Task: estimate the r²SCAN on r²SCAN+rVV10 geometries result for an N atom (in H7NSi3; bonded to 3 Si, and to Si of the surface) of reacted trisilylamine (split into H7NSi3 (on Ni and Si), H (on Si) and H (on Ni)) on clean NiSi(010) (Pnma setting, b the shortest axis) (areal coverage of 0.89 per square nanometer) (remark: the thin slab distorts; the surface is metastable, as it has a lower form; other products may be lower).
Answer: ground-state partial charge on N from Bader analysis -2.36 e, final-state partial charge on N from Bader analysis, including the charge of the core hole -1.82 e and Bader electron gain ΔN of the adsorbate in response to core ionization (overestimates the transferred charge) 0.72

Task: estimate the r²SCAN+rVV10 result for the etch step (*Si)2(*SiF)SiF → the surface without it + SiF2(g) (SiF2 leaving, with its neighbour's F; once the site has reacted with 1 F2) on bare Si(100), with buckled dimers (p(2×2)) (1.18 nm² cell) (remark: not checked against measurements; for the first to leave a perfect terrace; it's only for a move to another site; its electronic state is in doubt; other bonds change too).
Answer: reaction energy with the products still adsorbed 2.94 eV

Q: What does scalar-relativistic r²SCAN give for an isolated pair of neutral O and Ta atoms (lowest electronic state found, spin-unrestricted)?
A: The ⟨S^2⟩ at 1.1 Å separation is 1.43, the ⟨S^2⟩ at 1.2 Å separation is 1.28, the ⟨S^2⟩ at 1.3 Å separation is 1.21, the ⟨S^2⟩ at 1.4 Å separation is 1.20 and the ⟨S^2⟩ at 1.5 Å separation is 1.22.

Q: What does transition-state theory on optB88-vdW//r²SCAN+rVV10 give for the reaction Ru(dmbd)(CO)3 → Ru(dmbd)(CO)3* (between the inhibitors; Ru(dmbd)(CO)3 = tricarbonyl(2,3-dimethylbutadiene)ruthenium) at a full inhibitor layer of pyridine (bound by pyridine → pyridine*; 2.5 per nm²) on bare Ru(0001) (1.57 nm² cell, gas at 10 Pa) (remark: not checked against measurements; from a constrained structure, not a true saddle; other bonds change too; the inhibitors move aside, over an unknown barrier; the top may be a constrained point on the way into the layer; with estimated vibrations)?
A: The log10 of the net turnover frequency in s⁻¹ at 150 °C, neglecting competing reactions is -11.0, the log10 of the net turnover frequency in s⁻¹ at 250 °C, neglecting competing reactions is -9.4 and the log10 of the net turnover frequency in s⁻¹ at 350 °C, neglecting competing reactions is -8.3.

Task: estimate the LAK on r²SCAN geometries result for germanium (space group Fd-3m) substitutionally doped with indium to 8.1×10²⁰ atoms/cm³ (1.85 atomic percent) (regularly spaced neutral dopants, constrained to the pristine r2SCAN cell, no SO coupling, CBM assigned to the L point) (remark: not checked against measurements).
Answer: valence-band shift ΔEv relative to the undoped crystal, aligned at the host cores 0.190 eV, valence-band-edge spectral weight after doping 88 %, projection of the VBM state onto In 6.0 %, change in CBM energy due to doping, with the host atom cores as reference 0.068 eV, unfolded spectral weight of the conduction band minimum 95 % and percentage contribution of indium to the conduction band minimum (CBM) 0.7 %

Task: estimate the optB88-vdW//rev-vdW-DF2 result for SiF* → F* + Si* on Si-terminated PtSi(011) (b < a < c setting) (remark: not checked against measurements).
Answer: reaction energy with each species adsorbed separately -0.24 eV

Q: What does HSE give for S_O in quartz (silicon dioxide) [P3221] (charge +1, spin 1/2, about C1 symmetry, nucleus: O with 2 Si at 1.59 to 1.64 Å, 2.9 Å from the atom with the most spin)?
A: The Fermi contact hyperfine coupling a_iso of ¹⁷O is -1.74 MHz, the b(¹⁷O) in A∥ = a + 2b is -4.72 MHz, the CQ(¹⁷O) is -5.30 MHz, the EFG asymmetry (Vxx − Vyy)/Vzz is 0.24, the spin density integrated over the atom's Voronoi cell is 0.026 electrons and the p-projected spin magnetization within the atom's PAW sphere is 0.021 electrons.

Q: What does optB88-vdW//r²SCAN+rVV10 give for TaCl5 adsorbed on a full inhibitor layer of butanethiol (bound by BuSH → C4H9S* + ½ H2; 5.9 per nm²), less one molecule per cell, on bare Mo(110) (1.54 nm² cell) (remark: not checked against measurements; its electronic state is in doubt; the adsorbed precursor is ionized, so this holds only at about one per cell)?
A: The E_ads of the molecule (negative = bound) is -0.84 eV.

Task: estimate the a collision-limit estimate on PBE0-D3(BJ) result for the gas-phase reaction Zn(SH)2 → Zn(SH) + SH (remark: not checked against measurements).
Answer: log10 of an upper bound on the high-pressure rate constant in s⁻¹ at 200 °C -20.4, log10 of an upper bound on the high-pressure rate constant in s⁻¹ at 300 °C -13.8 and log10 of an upper bound on the high-pressure rate constant in s⁻¹ at 400 °C -9.1

Task: estimate the B3LYP-D4/C-PCM with no outer waters result for WO(OH)2(H2O)3⁺ (aq) (distorted octahedral geometry, doublet spin state).
Answer: highest harmonic frequency 3811 cm^-1

Q: What does LAK + Landauer transport give for the W2N (fcc metal with ordered N in half of its octahedral holes)(001) / bcc W(110) junction (listed from the bottom up, matched at 3:8 surface cells, strained by up to 2.3%, each crystal's close-packed rows turned from the last one's by 8°) (remark: the same calculation in r2SCAN missed its lab check on sharp joins of pure metals; an idealized interface; may not be converged; a lower structure may exist)?
A: The specific resistance is 3.47 fΩ m², the average reflection probability for electrons incident from the lower W2N is 71.0 %, the average reflection probability R for electrons incident from the upper W side is 71.4 % and the area-normalized Landauer conductance is 0.2053 ×10¹⁵ S/m².

Task: estimate the optB88-vdW//r²SCAN+rVV10 result for MoCl5 adsorbed on a full inhibitor layer of acetic acid (bound by AcOH → C2H3O2* + ½ H2; 6.8 per nm²), less one molecule per cell, on bare Co(0001) (1.47 nm² cell) (remark: not checked against measurements; it binds more strongly between the inhibitors; the adsorbed precursor is ionized, so this holds only at about one per cell).
Answer: E_ads of the molecule (negative = bound) -1.72 eV

Task: estimate the r²SCAN result for a Zn atom (bonded to 5 O at 1.97 to 2.20 Å) (the higher in coupling of 2 such) in amorphous InGaZnO4 (defect-free, quenched sample 7) (remark: such values missed their lab check; a learned potential made the glass).
Answer: ⁶⁷Zn quadrupole coupling constant (C_Q) 24.7 MHz and electric-field-gradient (EFG) asymmetry η 0.06

Q: What does r²SCAN+rVV10 give for wurtzite GaN with Mg on 8.33% of the cation sites and Zr on 8.33% of the cation sites ((0001) film at +2% biaxial strain, one quasi-random Ga40Mg4Zr4N48 cell)?
A: The average volume per cation is 24.11 Å3, the c/a ratio is 1.554, the mean wurtzite internal parameter u is 0.3870 and the mean of the two in-plane normal stresses (positive in tension) is 7.2 GPa.

Task: estimate the DD-r²SCAN result for Bi_Hf in monoclinic hafnia [P21/c] (spin state with total moment 1 μB for defect charge 0 and 0 μB for defect charge -1) (remark: one charge is never the lowest (negative U)).
Answer: mass-weighted displacement ΔQ between charge states 0 and -1 1.47 amu^½ Å and peak atomic displacement for the 0/-1 charge-state pair 0.13 Å

Task: estimate the rev-vdW-DF2 result for the iridium (111) surface with adsorbed BH (surface cell area 1.03 nm²).
Answer: adlayer formation energy per adsorbate at 1.0/nm², with gaseous BH3 and H2 as reference states -2.21 eV, adlayer formation energy per adsorbate at 3.9/nm², with gaseous BH3 and H2 as reference states -2.19 eV, adlayer formation energy per adsorbate at 7.8/nm², with gaseous BH3 and H2 as reference states -2.17 eV, adlayer formation energy per adsorbate at 9.7/nm², with gaseous BH3 and H2 as reference states -2.15 eV, adlayer formation energy per adsorbate at 11.6/nm², with gaseous BH3 and H2 as reference states -2.12 eV and adlayer formation energy per adsorbate at 13.6/nm², with gaseous BH3 and H2 as reference states -2.10 eV